Computed values

crystal, symmetry, system, method, remark, result
UAgSi, P63/mmc, -, r2SCAN, -, density of states within about 0.2 eV of the Fermi energy 0.788 states/eV per atom; spin polarization ratio near the Fermi energy 46.01 %; largest on-site spin moment 2.848 Bohr magnetons
Hf3Pt2FeAl3, P-62m, -, r²SCAN+SOC, doubtful, density of states within about 0.2 eV of the Fermi energy 0.425 states/eV per atom
Mn3FeNi4, P2/m, -, PBEsol, -, density of states within about 0.2 eV of the Fermi energy 0.841 states/eV per atom; spin polarization ratio near the Fermi energy -42.86 %; largest on-site spin moment 3.406 Bohr magnetons
La2Pt2SiGe3, Amm2, "ε_[001] = +1.5%, uniaxial", r2SCAN, -, density of states within about 0.2 eV of the Fermi energy 0.337 states/eV per atom; stress along the uniaxial loading direction (positive for tension) 1.667 GPa